When V_O-mediated N_O diffusion in m-HfO2 (path: the lowest for long-range travel along one line, charge -1) is calculated with PBEsol (remark: a rival form or path lies close; not checked against measurements), the lowest principal component of the activation elastic dipole tensor, transition state minus the orientation average of the ground state (positive if the crystal expands) is -5.5 eV, the middle eigenvalue of ΔP = P_saddle − ⟨P_ground state⟩, with ⟨ ⟩ the average over orientations (positive for lattice expansion) is -2.6 eV and the highest principal value of the activation elastic dipole tensor (saddle point minus orientation-averaged ground state, positive for expansion) is 2.5 eV.
When the reaction MoF6* + Si* → MoF5* + SiF* on Si-terminated tetragonal MoSi2(112) precovered with 16.9 Si per nm² (1.24 nm² cell) is calculated with harmonic transition-state theory on optB88-vdW//rev-vdW-DF2 (remark: the same calculation in rev-vdW-DF2 missed its lab check on clean surfaces' barriers; the layer rearranges into a lower form than its reference; the surface itself rearranges; the layer has a lower arrangement that the search missed; the path may rise further; only an estimate, as no saddle converged; may be too fast, as any rise to the separated fragments isn't counted), the lg(kf/s⁻¹) at 200 °C, site-normalised, unit coverages is -3.1, the lg(kf/s⁻¹) at 300 °C, site-normalised, unit coverages is -0.3 and the lg(kf/s⁻¹) at 400 °C, site-normalised, unit coverages is 1.6.
When the Br + Y system (two neutral atoms in free space) (energies in the center-of-mass system, collision at zero impact parameter, lowest state found) is calculated with scalar-relativistic CCSD(T) (remark: not checked against measurements), the minimum interatomic separation R_min in a collision at 1 eV is 1.904 Å, the minimum interatomic separation R_min in a collision at 3 eV is 1.838 Å, the minimum interatomic separation R_min in a collision at 10 eV is 1.683 Å, the minimum interatomic separation R_min in a collision at 30 eV is 1.459 Å, the minimum interatomic separation R_min in a collision at 300 eV is 0.877 Å and the minimum interatomic separation R_min in a collision at 1000 eV is 0.626 Å.
We ran r2SCAN+rVV10 with HSE06 band edges on In_Cd in cadmoselite (CdSe) (at the chemical-potential limit giving the lowest formation energy, Δμ(In) = 0 eV, Δμ(Cd) = -0.14 eV (elemental references)) (remark: not checked against measurements) and found that its defect formation energy ΔHD,q (q = +1, EF = EV) is -1.25 eV and its formation energy with the Fermi level at midgap is -0.46 eV.
When a surface Mo atom (bonded to O and 10 Mo, and to Zn of the adsorbate; 1.2 Å below the adsorbate-free surface's top heavy atom) beside intact adsorbed ZnEt2 on Mo(110), with half a layer of O in threefold hollows (2×1) (coverage 0.89 per nm²) is calculated with PBEsol ΔSCF on r2SCAN+rVV10 geometries (remark: its lab check passed, but had no case like this; at best metastable, as a reacted form is lower), the molybdenum 3d5/2 electron binding energy below the Fermi level after calibration against a single experimental peak is 227.91 eV and the ΔEB(Mo 3d5/2) relative to the substrate line is 0.01 eV.
We ran ωB97M-V//ωB97X-D3(BJ) on the gas-phase dissociative ionization e⁻ + BCl2(NMe2) → BCl(NMe2)⁺ + Cl + 2 e⁻ (remark: not checked against measurements) and found that its thermochemical threshold at 0 K is 11.52 eV.
We ran optB88-vdW//rev-vdW-DF2 on SiH4 on the Sc/Si-terminated ScSi(010) surface (c < a < b setting) (remark: the same calculation in rev-vdW-DF2 missed its lab check) and found that its binding energy to the surface (negative if bound) is -1.11 eV.
When a vacancy of Ga next to interstitial H in wurtzite GaN (space group P63mc) (in its lowest form at each charge) is calculated with r²SCAN (remark: not checked against measurements), the minimum eigenvalue of the elastic dipole tensor P(q = -1), electron chemical potential at the VBM (positive for a defect that expands the host) is -0.6 eV, the middle principal elastic dipole moment at charge -1, Fermi level at VBM (sign convention: positive expands the crystal) is 1.0 eV and the largest eigenvalue of the defect force-dipole tensor at charge -1, with the Fermi level at the valence band edge (positive when the defect expands the lattice) is 5.0 eV.
We ran RPBE//rev-vdW-DF2 on the Ni(CO)3* → Ni(CO)2* + CO* reaction on nickel-terminated δ-Ni2Si(100) (axes b < a < c) and found that its energy barrier for the surface reaction from the adsorbed initial state is 0.28 eV.
When gaseous TiEtCl (name: chloro(ethyl)titanium) is calculated with CCSD(T)//ωB97X-D3(BJ) (remark: not checked against measurements; spin-contaminated), the VEA is 0.66 eV.
When Al_Nb in Nb3Al (space group Pm-3n) is calculated with RPBE + defect scattering theory (remark: not checked against measurements; the lattice has imaginary phonons in one or more functionals), the residual resistivity per atomic percent in the dilute limit is 20.8 μΩ cm per at.%.
When the (B_C + B_C) complex in 4H-SiC (space group P63mc) (4H polytype, charge -1, spin 1/2, on the quasi-cubic site of C and the quasi-cubic site of C, about Cs symmetry, nucleus: B with 4 Si at 1.92 to 1.96 Å, part of the defect and with the most spin, mean of 2 alike) is calculated with HSE06, the ¹¹B quadrupolar coupling constant CQ is 1.43 MHz, the nuclear quadrupole coupling asymmetry η is 0.21, the net spin within the atom's Voronoi cell is 0.235 electrons, the Ns↑ − Ns↓ in the atom's PAW sphere is 0.010 electrons and the net p-electron spin within the atom's projector augmented-wave sphere is 0.138 electrons.